At the r2SCAN+U+rVV10 level, titanium trichloride (TiCl3) (space group C2/c, no. 15) shows a shear elastic modulus of 10.8 GPa, an elastic modulus of 27.1 GPa, a Poisson's ratio ν of 0.26, a ρ_calc of 2.65 g/cm^3, a modulus of hydrostatic compression of 16.9 GPa and an AU of 1.8. In the lab, TiCl3 (phase not stated) shows a density of 2.6 g/cm³.
According to r2SCAN+rVV10, LaPuO2I2 (space group P4mm, no. 99) has an electron DOS mass mde of 9.1 m₀, a CB effective density of states at 300 K of 6.9e+20 cm⁻³, an energy difference from the first conduction band to the next with the same spin of 0.03 eV, a hole effective mass of 48 m₀, an effective hole mass for density of states calculations of 21 m₀ and an effective density of states at the valence band edge at 300 K of 2.3e+21 cm⁻³.
At the r2SCAN+U level, strontium calcium manganese fluoride (SrCaMnF6) (space group P312, no. 149) shows a formation energy per atom of -3.70 eV per atom.
At the HSE06 level, ordered Hf0.5Zr0.5O2 (space group P-1, no. 2) shows a calculated bandgap of 5.38 eV.